## amorphous In-Ga-O with In:Ga = 1:1, O atom (neighbours Ga at 1.83 Å (which has 4 O), In at 2.03 Å (5 O), In at 2.24 Å (6 O)), quenched sample no. 5, free of defects, convolved with a 1 eV broadening function, energies calibrated on the observed peak of ZnO
r²SCAN with half a core hole results
remark: not checked against measurements; a learned potential made the glass
O K-edge absorption intensity at the top of peak 1 of 3 (as a cross section): 1.16 Mb
O K-edge XANES peak height (absolute cross section, 2nd of 3 peaks): 0.64 Mb
absolute height of the 3rd of 3 oxygen K-edge absorption peaks: 0.44 Mb

## zinc-blende GaAs [F-43m], Sn on Ga's site next to a vacancy of Ga, in its lowest form at each charge
DFT-HSE06 results
min eig(P_ij), elastic dipole tensor, q = -1, E_F − E_VBM = 0 (positive for expansion): -5.7 eV
middle of the three eigenvalues of the elastic dipole P, charge state q = -1, Fermi level pinned at the VBM, P > 0 for expansion: -0.6 eV
largest principal value of the elastic dipole tensor in charge state -1 with the Fermi level at the VBM (positive for lattice expansion): 0.3 eV

## wurtzite AlN, vacancy–scandium defect pair (VN–ScAl), charge 0, spin 1/2, about Cs symmetry, nucleus: Al with 3 N at 1.88 to 1.90 Å, 2.93 Å from the atom with the most spin
DFT-HSE06 results
remark: the isotropic part lacks core polarization
smallest-magnitude principal value of the ²⁷Al hyperfine tensor: -31.9 MHz
intermediate-magnitude principal value of the ²⁷Al hyperfine tensor: -35.5 MHz
principal ²⁷Al hyperfine coupling of largest magnitude: -41.7 MHz

## single C atom inserted into amorphous Ta50Si20N30, one cell, lowest-energy site, Ta neighbor distances 2.06, 2.09, 2.23, 2.31, 2.36, 2.44 Å
DFT-r2SCAN results
remark: a most stable site has a host atom moved to another place, and a lower one may have been missed; a learned potential made the glass
atoms-in-molecules (AIM) net charge on the C atom: -1.84 e
approximate partial volume of C: 1.3 Å^3
displacement of the most displaced host atom (N): 2.14 Å

## alpha-quartz SiO2, carbon–arsenic defect pair (CO–AsSi), total magnetic moment 2 μB for q = +3 and 1 μB for q = +2, metastable configuration at q = +2
DFT-r2SCAN results
remark: it has rearranged away from the named sites; one charge is never the lowest (negative U); the same atoms are lower as another defect; the spin is unsure; the pair isn't bound at some charges; an unsure charge correction; such barriers missed their lab check, and real ones can be far lower
classical hole trapping barrier from configuration-coordinate potential energy curves, defect charge +2 before capture: 0.31 eV
Marcus activation energy for hole capture by the defect in charge state +2: 0.30 eV

## bixbyite In2O3, vacancy–titanium defect pair (VIn–TiIn), first In site 6-coordinate by O, mean 2.18 Å, second In site 6-coordinate by O, mean 2.19 Å, spin-only moments 2 μB (charge +2) and 1 μB (charge +1)
HISS results
remark: the same atoms are lower as another defect; the host also self-traps holes; such barriers missed their lab check, and real ones can be far lower
classical hole trapping barrier from configuration-coordinate potential energy curves, defect charge +1 before capture: 0.00 eV
Marcus activation energy for hole capture by the defect in charge state +1: 0.00 eV

## a 5-atom Sb cluster on bare Si(100), with buckled dimers (p(2×2)), unreacted with the surface
DFT-PBEsol results
remark: the same calculation in r2SCAN+rVV10 missed its lab check
flat-lying to heaped or upright conversion energy: 0.31 eV

## N_O close to the interface of the a-SiO2/a-InGaZnO4 heterostructure, model no. 2, 3.5 Å deep in a-InGaZnO4, measured from interface 1
TASK results
remark: one site in one model; shallow levels aren't counted; includes a wider rearrangement of the stack
stable charge state at the a-InGaZnO4 VBM: 5 e

## amorphous Ga-Zn-O with Ga:Zn = 2:1, H atom (of a hydroxyl; nearest O at 0.989 and 1.62 Å; its O has Ga at 1.88 Å (which has 5 O), Zn at 1.90 Å (4 O)) at interstitial H (charge +1; as a hydroxyl; nearest metals Ga at 2.4 Å, Zn at 2.5 Å, Zn at 2.6 Å, Ga at 2.7 Å and Ga at 3.0 Å)
DFT-r2SCAN results
remark: such values missed their lab check, which had only other elements; a learned potential made the glass; includes a lasting rearrangement of the glass
²H quadrupole coupling constant C_Q: 0.209 MHz
EFG asymmetry parameter η: 0.08

## gas-phase protolysis Ti(N(CH3)2)3Cp + HCOOH → Ti(N(CH3)2)2(HCOO)Cp + HN(CH3)2
ωB97X-D3(BJ) results
r(Ti–N) of the reacting bond in the first reactant: 1.91 Å
first-reactant Mayer bond order for the Ti–N bond that undergoes reaction: 1.00
Hirshfeld charge of Ti in the first reactant: 0.44 e
H–O bond length (reacting bond, second reactant): 0.97 Å
MBO of the reacting H–O bond in reactant 2: 0.95

## AlSb (F-43m) at a substitutional Te doping level of 2.7×10²⁰ cm⁻³ (Sb-site dopant fraction x = 1.56%), periodic impurity array (q = 0), undoped r2SCAN+rVV10 latt. params., w/o SOC
TASK on r²SCAN geometries results
remark: not checked against measurements
L-valley energy relative to the conduction band minimum in the undoped host: 0.373 eV
doping shift ΔE_L − ΔE_c of the CB valley at L relative to the band edge: -0.003 eV
energy separation of the Γ valley from the lowest conduction band minimum in the undoped crystal: 0.956 eV
shift of the Γ-point conduction band valley relative to E_C after doping: 0.030 eV

## HfZrO4 [#7], tungsten–carbon defect pair (WHf–CO), ordered alloy, lowest-energy configuration for each charge state
DFT-HSE06 results
remark: not checked against measurements
relaxation volume in charge state 0: -0.4 Å^3
slope of the defect formation energy versus biaxial strain in the (001) plane (tensile positive) for charge state 0: 0 meV/%
dE_f/dε (uniaxial stress ∥ [100], tensile ε > 0, q = 0): -8 meV/%